[r2SCAN meta-GGA] Co4NiGe [C2/m]: mean atomic volume = 11.4 Å³/atom